Relaxed structures from a DFT study of V on Si's site at the Si core of the Frank partial of vacancy type in SiC (P63mc)

They can include metastable forms and reference structures, such as a clean host or a free molecule. Learned potentials proposed many of the starting structures, and made any amorphous part.

The defect in the dipole's cell (C360Si359V, charge +1), relaxed in r2SCAN:
720
Lattice="15.9459 -19.0004 0.0069 16.0182 19.0004 0.1043 0 0 12.3107" pbc="T T T"
Si 19.473 -8.436 0.049
C 21.252 -8.998 0.052
C 14.196 -6.487 0.05
C 19.481 -6.548 0.071
Si 15.982 -5.93 0.068
Si 21.234 -5.87 0.074
C 16.031 -4.059 0.105
C 21.252 -4.001 0.094
C 10.71 -3.706 0.068
Si 17.794 -3.439 0.11
Si 12.55 -3.335 0.104
C 17.874 -1.565 0.15
Si 21.352 -0.918 0.15
C 8.99 2.863 0.12
Si 21.247 3.996 0.148
C 10.69 5.602 0.117
Si 7.119 5.744 0.067
C 16.012 5.929 0.123
C 21.277 5.853 0.105
Si 12.458 6.372 0.12
Si 17.77 6.572 0.115
C 7.127 7.652 0.065
C 12.468 8.251 0.097
C 17.769 8.464 0.091
Si 10.66 8.676 0.087
Si 15.992 9.076 0.091
C 10.663 10.559 0.066
C 12.693 -1.51 0.187
Si 10.982 -0.87 0.236
Si 16.133 -0.936 0.161
C 16.129 0.929 0.193
Si 14.391 1.549 0.208
Si 19.536 1.553 0.221
C 14.296 3.409 0.163
C 19.495 3.422 0.155
Si 10.735 3.743 0.155
Si 16.033 4.056 0.153
C 11.045 0.918 0.295
C 21.279 0.914 0.302
Si 9.225 1.023 0.399
Si 6.358 0.232 1.224
C 4.493 -0.356 1.346
C 25.26 0.456 1.343
C 7.999 -3.315 1.406
C 2.627 -2.9 1.445
Si 4.458 -2.304 1.418
Si 0.798 0.326 1.427
C 16.783 -16.752 1.47
C 18.618 -14.2 1.52
C 13.233 -14.036 1.5
Si 15.034 -13.485 1.513
Si 20.408 -13.519 1.548
C 15.042 -11.569 1.542
C 9.73 -11.092 1.519
Si 13.287 -10.818 1.537
C 7.945 -8.382 1.501
Si 11.514 -8.143 1.538
C 6.165 -5.671 1.476
Si 7.97 -5.22 1.462
Si 24.226 -1.112 1.539
C 30.898 -0.307 1.542
Si 27.178 0.548 1.483
C 6.35 2.285 1.48
Si 2.668 2.879 1.469
C 20.401 -11.589 1.574
Si 18.608 -10.997 1.562
C 18.598 -9.097 1.581
C 13.266 -8.928 1.555
C 23.924 -8.75 1.601
Si 16.83 -8.457 1.577
Si 22.118 -8.309 1.596
C 16.844 -6.568 1.604
C 22.118 -6.439 1.61
C 11.52 -6.263 1.556
Si 18.609 -5.939 1.614
Si 13.34 -5.83 1.592
Si 23.865 -5.717 1.601
C 18.647 -4.065 1.642
C 13.399 -3.982 1.638
C 23.845 -3.893 1.597
Si 15.183 -3.418 1.65
Si 20.395 -3.407 1.642
Si 9.818 -3.009 1.61
Si 25.497 -2.983 1.594
C 29.115 -2.945 1.573
C 27.364 2.528 1.561
Si 29.191 3.033 1.578
Si 8.04 3.306 1.633
Si 23.875 3.809 1.579
C 8.03 5.216 1.619
C 23.933 5.652 1.587
Si 25.752 6.016 1.606
Si 9.778 6.094 1.647
Si 20.414 6.512 1.642
C 9.797 7.978 1.629
Si 7.982 8.37 1.606
C 15.124 8.421 1.635
C 20.418 8.393 1.621
Si 23.993 8.731 1.608
Si 13.329 8.937 1.632
Si 18.655 9.079 1.625
C 13.32 10.838 1.609
C 18.642 10.977 1.606
Si 11.511 11.291 1.602
Si 22.202 11.42 1.602
Si 16.859 11.632 1.605
C 11.496 13.21 1.589
C 16.841 13.555 1.584
Si 13.22 14.074 1.584
Si 18.64 14.174 1.577
Si 14.977 16.75 1.557
C 15.279 -1.554 1.698
C 20.491 -1.545 1.683
Si 13.551 -0.916 1.724
Si 18.73 -0.939 1.693
Si 16.959 1.562 1.731
C 11.681 3.32 1.706
C 16.898 3.438 1.695
C 22.093 3.361 1.688
Si 13.411 3.988 1.697
Si 18.641 4.057 1.69
C 13.373 5.839 1.663
C 18.642 5.932 1.657
Si 15.126 6.535 1.658
C 9.951 -1.179 1.804
C 13.571 0.926 1.757
C 18.699 0.927 1.75
Si 11.831 1.505 1.808
Si 22.166 1.517 1.879
C 8.766 -0.068 2.047
C 7.283 -0.558 2.612
Si 24.474 1.277 2.83
Si 7.181 -2.508 2.901
Si 3.569 0.307 2.918
C 14.04 -16.69 3.005
Si 15.876 -16.095 3.014
C 15.913 -14.172 3.047
Si 12.382 -13.292 3.045
Si 8.847 -7.844 3.04
C 8.833 -5.946 3.018
Si 5.313 -4.945 3.008
C 5.345 -3.001 2.968
C 1.718 -0.324 2.956
C 28.062 -0.268 3.038
C 3.586 2.238 3
Si 5.406 2.908 3.027
Si 17.714 -13.555 3.062
C 17.717 -11.637 3.093
C 12.383 -11.381 3.07
Si 15.943 -10.968 3.087
Si 21.265 -10.887 3.122
Si 10.638 -10.562 3.061
C 15.935 -9.074 3.109
C 21.252 -8.998 3.129
C 10.6 -8.673 3.071
Si 14.179 -8.364 3.101
Si 19.473 -8.436 3.126
Si 24.798 -8.046 3.141
C 14.196 -6.487 3.128
C 19.481 -6.548 3.149
C 24.8 -6.173 3.138
Si 15.982 -5.93 3.146
Si 10.662 -5.568 3.095
Si 26.521 -5.276 3.135
C 10.71 -3.706 3.145
Si 22.99 -3.321 3.135
C 26.494 -3.342 3.128
Si 28.158 -2.343 3.102
C 23.156 -1.422 3.108
Si 29.966 0.36 3.075
C 24.697 3.094 3.091
Si 26.541 3.334 3.114
C 5.383 4.87 3.08
C 26.601 5.252 3.136
Si 7.118 5.744 3.144
Si 23.072 6.337 3.139
C 7.127 7.652 3.142
C 23.076 8.209 3.145
C 10.663 10.559 3.143
C 21.304 10.85 3.143
C 15.975 10.98 3.148
Si 14.175 11.547 3.144
Si 19.538 11.589 3.141
C 14.148 13.49 3.126
C 19.528 13.509 3.12
Si 15.93 14.186 3.12
C 15.903 16.117 3.099
Si 17.729 16.751 3.086
Si 21.235 -5.869 3.152
C 16.031 -4.059 3.182
C 21.253 -4.001 3.171
Si 17.794 -3.439 3.187
Si 12.55 -3.335 3.182
C 17.874 -1.565 3.227
Si 16.133 -0.936 3.238
Si 21.357 -0.916 3.227
C 8.99 2.863 3.198
C 14.296 3.409 3.241
C 19.494 3.422 3.233
Si 10.735 3.743 3.233
Si 21.246 3.995 3.223
Si 16.033 4.056 3.231
C 10.69 5.602 3.194
C 16.012 5.929 3.201
C 21.276 5.854 3.182
Si 12.458 6.372 3.197
Si 17.77 6.572 3.193
C 12.468 8.25 3.175
C 17.769 8.464 3.168
Si 10.66 8.676 3.165
Si 21.321 8.961 3.155
Si 15.992 9.077 3.169
C 12.693 -1.51 3.265
Si 10.982 -0.87 3.314
C 16.128 0.929 3.271
Si 14.391 1.55 3.286
Si 19.539 1.552 3.299
C 11.046 0.918 3.373
C 21.278 0.915 3.378
Si 9.225 1.023 3.477
Si 6.357 0.232 4.301
C 4.492 -0.356 4.424
C 25.256 0.46 4.415
C 16.781 -16.752 4.547
Si 7.971 -5.22 4.54
C 7.999 -3.315 4.484
C 2.627 -2.9 4.523
Si 4.458 -2.304 4.496
Si 0.79 0.326 4.504
Si 2.666 2.879 4.547
C 18.617 -14.2 4.597
C 13.232 -14.036 4.578
Si 15.032 -13.485 4.59
Si 20.407 -13.519 4.625
C 15.041 -11.569 4.62
C 9.73 -11.094 4.595
Si 18.608 -10.997 4.639
Si 13.287 -10.819 4.614
C 13.266 -8.929 4.632
C 7.945 -8.382 4.578
Si 11.514 -8.143 4.616
C 11.52 -6.262 4.634
C 6.165 -5.671 4.554
C 29.108 -2.933 4.647
Si 24.228 -1.109 4.614
C 30.889 -0.305 4.618
Si 27.179 0.541 4.555
C 6.349 2.285 4.557
C 27.363 2.525 4.639
Si 14.972 16.755 4.634
C 20.401 -11.589 4.652
C 18.598 -9.097 4.658
C 23.924 -8.75 4.678
Si 16.83 -8.457 4.655
Si 22.118 -8.309 4.673
C 16.844 -6.568 4.681
C 22.118 -6.439 4.687
Si 18.609 -5.938 4.691
Si 13.34 -5.83 4.669
Si 23.865 -5.716 4.677
C 18.647 -4.065 4.72
C 13.399 -3.982 4.716
C 23.845 -3.894 4.674
Si 15.183 -3.418 4.727
Si 20.395 -3.407 4.718
Si 9.818 -3.009 4.688
Si 25.497 -2.981 4.669
Si 29.188 3.031 4.653
Si 8.04 3.306 4.71
Si 23.873 3.807 4.652
C 8.029 5.216 4.696
C 23.932 5.651 4.664
C 13.373 5.839 4.741
C 18.641 5.932 4.735
Si 25.752 6.011 4.678
Si 9.778 6.094 4.725
Si 15.126 6.535 4.736
Si 20.413 6.513 4.719
C 9.797 7.978 4.706
Si 7.982 8.37 4.683
C 15.124 8.421 4.712
C 20.418 8.394 4.698
Si 23.994 8.73 4.685
Si 13.329 8.937 4.709
Si 18.655 9.079 4.703
C 13.319 10.838 4.686
C 18.642 10.978 4.684
Si 11.511 11.292 4.68
Si 22.202 11.42 4.679
Si 16.858 11.632 4.682
C 11.496 13.21 4.667
C 16.841 13.556 4.662
Si 13.217 14.082 4.66
Si 18.639 14.175 4.654
C 15.279 -1.554 4.775
C 20.491 -1.545 4.759
Si 13.551 -0.916 4.802
Si 18.731 -0.938 4.77
C 13.571 0.926 4.835
C 18.698 0.927 4.827
Si 16.959 1.562 4.809
C 11.682 3.32 4.784
C 16.897 3.438 4.773
C 22.091 3.362 4.765
Si 13.412 3.988 4.775
Si 18.64 4.057 4.767
C 9.951 -1.179 4.882
Si 11.831 1.505 4.886
Si 22.162 1.518 4.954
C 8.766 -0.068 5.124
C 7.283 -0.558 5.689
Si 24.466 1.279 5.891
C 5.346 -3.001 6.045
Si 7.181 -2.508 5.978
C 1.715 -0.324 6.033
Si 3.568 0.307 5.995
C 14.038 -16.69 6.084
Si 15.875 -16.095 6.091
C 15.913 -14.172 6.125
Si 17.714 -13.555 6.14
Si 12.382 -13.292 6.121
C 12.383 -11.382 6.148
Si 10.637 -10.563 6.137
C 10.6 -8.674 6.148
Si 8.847 -7.844 6.117
C 8.833 -5.946 6.096
Si 5.313 -4.945 6.085
C 28.056 -0.266 6.128
C 3.586 2.238 6.077
Si 5.406 2.908 6.104
C 17.717 -11.637 6.171
Si 15.943 -10.968 6.164
Si 21.265 -10.887 6.199
C 15.935 -9.074 6.186
C 21.252 -8.998 6.207
Si 14.179 -8.364 6.178
Si 19.473 -8.436 6.204
Si 24.798 -8.047 6.218
C 14.196 -6.487 6.206
C 19.481 -6.548 6.227
C 24.8 -6.174 6.215
Si 15.982 -5.93 6.223
Si 21.235 -5.869 6.229
Si 10.662 -5.569 6.173
Si 26.52 -5.276 6.212
C 21.253 -4.002 6.249
C 10.71 -3.706 6.223
Si 22.989 -3.322 6.21
C 26.493 -3.342 6.206
Si 28.155 -2.341 6.181
C 23.153 -1.424 6.183
Si 29.96 0.361 6.154
C 24.695 3.095 6.167
Si 26.538 3.335 6.183
C 5.383 4.87 6.157
C 26.6 5.252 6.212
Si 7.118 5.744 6.222
Si 23.072 6.336 6.214
C 7.127 7.652 6.22
C 23.077 8.208 6.223
C 17.769 8.464 6.246
Si 10.66 8.676 6.242
Si 21.321 8.961 6.233
Si 15.992 9.076 6.246
C 10.663 10.559 6.221
C 21.304 10.85 6.221
C 15.975 10.98 6.225
Si 14.175 11.547 6.22
Si 19.538 11.588 6.219
C 14.147 13.491 6.2
C 19.528 13.509 6.197
Si 15.929 14.186 6.197
C 15.901 16.118 6.176
Si 17.728 16.751 6.163
C 16.031 -4.059 6.26
Si 17.794 -3.439 6.265
Si 12.55 -3.335 6.259
C 17.874 -1.565 6.304
C 12.693 -1.51 6.342
Si 16.133 -0.936 6.316
Si 21.356 -0.917 6.303
C 16.129 0.93 6.349
C 8.99 2.863 6.275
C 14.296 3.409 6.318
C 19.492 3.422 6.31
Si 10.735 3.743 6.31
Si 21.244 3.997 6.297
Si 16.033 4.056 6.308
C 10.69 5.602 6.272
C 16.012 5.929 6.279
C 21.275 5.855 6.26
Si 12.458 6.371 6.275
Si 17.77 6.572 6.27
C 12.468 8.25 6.253
Si 10.982 -0.87 6.391
Si 14.391 1.55 6.364
Si 19.536 1.552 6.375
C 11.046 0.918 6.45
C 21.275 0.915 6.454
Si 9.225 1.023 6.554
Si 6.358 0.232 7.378
C 4.493 -0.356 7.5
C 25.242 0.459 7.485
C 16.782 -16.752 7.625
C 6.165 -5.671 7.631
Si 7.971 -5.22 7.617
C 7.999 -3.315 7.562
C 2.627 -2.901 7.6
Si 4.458 -2.304 7.573
Si 0.793 0.327 7.582
Si 27.156 0.557 7.625
C 6.35 2.285 7.635
Si 2.667 2.879 7.624
C 18.617 -14.2 7.675
C 13.231 -14.036 7.656
Si 15.033 -13.485 7.668
Si 20.408 -13.519 7.703
C 15.041 -11.569 7.698
C 20.401 -11.589 7.729
C 9.73 -11.093 7.672
Si 18.608 -10.997 7.717
Si 13.286 -10.819 7.691
C 18.598 -9.097 7.736
C 13.265 -8.929 7.71
Si 16.83 -8.457 7.732
C 7.945 -8.382 7.656
Si 11.514 -8.143 7.694
C 11.52 -6.263 7.712
Si 13.34 -5.83 7.747
Si 25.496 -2.983 7.745
C 29.111 -2.941 7.722
Si 24.223 -1.114 7.688
C 30.885 -0.305 7.698
C 27.359 2.529 7.716
Si 29.188 3.032 7.728
Si 23.871 3.808 7.724
C 23.932 5.651 7.742
C 11.495 13.209 7.745
C 16.841 13.555 7.739
Si 13.218 14.074 7.736
Si 18.64 14.174 7.732
Si 14.973 16.752 7.712
C 23.924 -8.75 7.756
Si 22.118 -8.31 7.751
C 16.844 -6.568 7.759
C 22.118 -6.44 7.765
Si 18.609 -5.939 7.769
Si 23.865 -5.718 7.754
C 18.646 -4.065 7.797
C 13.399 -3.982 7.794
C 23.845 -3.895 7.75
Si 15.183 -3.418 7.805
Si 20.394 -3.408 7.795
Si 9.818 -3.009 7.765
C 20.489 -1.545 7.835
Si 18.729 -0.939 7.847
Si 8.04 3.306 7.788
C 22.088 3.365 7.84
Si 18.64 4.057 7.845
C 8.03 5.216 7.774
C 13.373 5.839 7.819
C 18.642 5.932 7.813
Si 25.751 6.014 7.752
Si 9.778 6.094 7.802
Si 15.126 6.535 7.814
Si 20.414 6.513 7.797
C 9.797 7.978 7.784
Si 7.982 8.37 7.761
C 15.124 8.421 7.79
C 20.418 8.394 7.776
Si 23.993 8.73 7.763
Si 13.329 8.936 7.787
Si 18.655 9.079 7.78
C 13.319 10.838 7.763
C 18.642 10.977 7.762
Si 11.51 11.29 7.757
Si 22.202 11.42 7.757
Si 16.859 11.632 7.759
C 15.279 -1.554 7.853
Si 13.551 -0.916 7.879
C 13.571 0.926 7.912
C 18.7 0.927 7.906
Si 16.959 1.562 7.887
C 11.682 3.32 7.861
C 16.898 3.438 7.851
Si 13.412 3.988 7.852
C 9.951 -1.179 7.96
Si 11.831 1.505 7.964
Si 22.15 1.523 8.025
C 8.766 -0.068 8.202
C 7.283 -0.558 8.767
Si 24.444 1.286 8.941
C 5.346 -3.001 9.123
Si 7.181 -2.508 9.056
C 1.719 -0.324 9.11
Si 3.57 0.307 9.072
C 14.042 -16.687 9.161
Si 15.881 -16.092 9.169
C 15.914 -14.171 9.202
Si 17.716 -13.554 9.217
Si 12.382 -13.291 9.198
C 17.717 -11.637 9.248
C 12.383 -11.381 9.226
Si 15.943 -10.968 9.242
Si 10.637 -10.563 9.215
C 10.6 -8.674 9.226
Si 8.847 -7.844 9.195
C 8.833 -5.946 9.174
Si 5.313 -4.945 9.163
C 28.053 -0.292 9.205
Si 29.984 0.371 9.243
C 3.587 2.238 9.155
Si 5.407 2.908 9.182
C 24.693 3.093 9.243
C 5.383 4.87 9.235
Si 17.731 16.75 9.24
Si 21.265 -10.887 9.277
C 15.935 -9.074 9.264
C 21.252 -8.998 9.285
Si 14.179 -8.364 9.256
Si 19.473 -8.437 9.281
Si 24.797 -8.047 9.296
C 14.196 -6.487 9.283
C 19.48 -6.548 9.304
C 24.799 -6.173 9.293
Si 15.982 -5.93 9.301
Si 21.234 -5.871 9.307
Si 10.662 -5.569 9.25
Si 26.519 -5.282 9.29
C 16.031 -4.059 9.338
C 21.251 -4.003 9.326
C 10.71 -3.706 9.301
Si 17.794 -3.439 9.342
Si 12.55 -3.335 9.337
Si 22.986 -3.328 9.286
C 26.491 -3.344 9.284
Si 28.162 -2.382 9.261
C 23.146 -1.431 9.255
Si 26.528 3.346 9.251
C 26.599 5.257 9.288
C 10.69 5.602 9.35
Si 7.118 5.744 9.3
C 21.277 5.854 9.339
Si 23.073 6.336 9.293
Si 17.77 6.572 9.348
C 7.127 7.652 9.298
C 23.077 8.208 9.3
C 12.468 8.25 9.33
C 17.769 8.464 9.324
Si 10.66 8.676 9.32
Si 21.321 8.961 9.311
Si 15.992 9.076 9.324
C 10.663 10.559 9.298
C 21.304 10.85 9.299
C 15.975 10.98 9.303
Si 14.176 11.545 9.298
Si 19.538 11.588 9.297
C 14.149 13.488 9.278
C 19.528 13.508 9.275
Si 15.931 14.184 9.274
C 15.903 16.116 9.252
C 17.874 -1.565 9.382
C 12.693 -1.51 9.42
Si 16.133 -0.936 9.394
Si 21.352 -0.919 9.379
C 16.128 0.929 9.426
Si 14.391 1.55 9.441
C 8.99 2.863 9.353
C 14.296 3.409 9.396
C 19.494 3.422 9.389
Si 10.735 3.743 9.388
Si 21.246 3.996 9.376
Si 16.033 4.056 9.386
C 16.012 5.929 9.357
Si 12.458 6.371 9.353
Si 10.982 -0.87 9.469
C 11.046 0.918 9.528
C 21.283 0.914 9.534
Si 19.537 1.553 9.455
Si 9.225 1.023 9.632
Si 6.358 0.232 10.456
C 25.18 0.458 10.541
C 7.999 -3.315 10.639
C 4.493 -0.356 10.578
C 16.784 -16.752 10.702
C 13.234 -14.033 10.734
Si 15.037 -13.483 10.746
C 7.945 -8.382 10.734
C 6.165 -5.671 10.709
Si 7.97 -5.22 10.695
C 2.628 -2.901 10.677
Si 4.459 -2.304 10.651
Si 0.801 0.326 10.659
V 27.15 0.549 10.73
C 6.35 2.285 10.712
Si 2.669 2.88 10.702
C 18.618 -14.2 10.753
Si 20.408 -13.519 10.781
C 15.042 -11.568 10.775
C 20.401 -11.589 10.807
C 9.73 -11.093 10.751
Si 18.608 -10.996 10.795
Si 13.287 -10.818 10.769
C 18.598 -9.097 10.814
C 13.266 -8.928 10.787
C 23.924 -8.75 10.834
Si 16.83 -8.457 10.81
Si 22.118 -8.309 10.829
Si 11.514 -8.143 10.771
C 16.844 -6.568 10.837
C 22.118 -6.439 10.843
C 11.52 -6.263 10.789
Si 18.609 -5.939 10.846
Si 13.34 -5.83 10.824
Si 23.865 -5.717 10.833
C 23.844 -3.891 10.829
Si 9.818 -3.009 10.843
Si 25.498 -2.983 10.825
C 29.116 -2.946 10.803
Si 24.192 -1.127 10.769
C 30.899 -0.308 10.773
C 27.359 2.569 10.798
Si 29.204 3.035 10.81
Si 23.876 3.807 10.805
C 23.932 5.649 10.82
Si 25.751 6.014 10.834
Si 7.982 8.37 10.839
Si 23.993 8.731 10.841
C 13.32 10.837 10.841
C 18.642 10.977 10.839
Si 11.511 11.289 10.835
Si 22.202 11.42 10.835
Si 16.859 11.631 10.837
C 11.496 13.208 10.822
C 16.841 13.555 10.817
Si 13.221 14.069 10.816
Si 18.64 14.174 10.809
Si 14.979 16.748 10.789
C 18.646 -4.065 10.875
C 13.399 -3.982 10.871
Si 15.183 -3.418 10.882
Si 20.394 -3.408 10.874
C 15.279 -1.554 10.931
C 20.49 -1.545 10.914
Si 18.729 -0.939 10.926
Si 8.04 3.306 10.866
C 11.681 3.32 10.939
C 16.898 3.438 10.929
C 22.094 3.361 10.921
Si 13.411 3.988 10.93
Si 18.641 4.058 10.923
C 8.03 5.216 10.852
C 13.373 5.839 10.896
C 18.642 5.932 10.891
Si 9.778 6.094 10.88
Si 15.126 6.535 10.891
Si 20.414 6.512 10.875
C 9.797 7.978 10.862
C 15.124 8.421 10.868
C 20.418 8.393 10.854
Si 13.33 8.936 10.865
Si 18.655 9.079 10.858
C 9.951 -1.179 11.037
Si 13.551 -0.916 10.957
C 13.571 0.926 10.99
C 18.699 0.927 10.983
Si 11.831 1.505 11.041
Si 16.959 1.562 10.964
Si 22.145 1.524 11.112
C 8.766 -0.068 11.28
C 7.283 -0.558 11.845
Si 7.181 -2.508 12.133
Si 24.479 1.286 12.095
C 14.042 -16.692 12.239
Si 15.881 -16.094 12.248
Si 5.313 -4.945 12.24
C 5.346 -3.001 12.201
C 1.72 -0.324 12.188
Si 3.571 0.307 12.151
C 3.587 2.238 12.233
C 15.914 -14.171 12.28
Si 17.716 -13.554 12.295
Si 12.385 -13.288 12.279
C 17.717 -11.637 12.326
C 12.384 -11.38 12.303
Si 15.944 -10.967 12.32
Si 10.637 -10.562 12.293
C 15.935 -9.073 12.341
C 10.6 -8.674 12.303
Si 14.179 -8.364 12.334
Si 8.847 -7.844 12.273
C 8.833 -5.946 12.251
Si 10.662 -5.569 12.328
Si 28.168 -2.375 12.341
C 23.15 -1.423 12.345
C 28.088 -0.304 12.283
Si 29.987 0.359 12.308
Si 5.407 2.908 12.26
C 24.701 3.099 12.323
C 5.383 4.87 12.313
C 15.904 16.116 12.331
Si 17.731 16.75 12.319
Si 21.265 -10.887 12.355
Si 24.798 -8.047 12.374
C 24.799 -6.173 12.371
Si 26.52 -5.28 12.368
Si 22.987 -3.325 12.37
C 26.493 -3.341 12.36
Si 26.538 3.355 12.359
C 26.601 5.263 12.373
Si 23.073 6.336 12.372
C 23.077 8.208 12.378
Si 21.321 8.961 12.388
C 21.304 10.85 12.376
C 15.975 10.98 12.38
Si 14.176 11.545 12.377
Si 19.538 11.588 12.374
C 14.149 13.488 12.358
C 19.528 13.509 12.353
Si 15.931 14.184 12.352
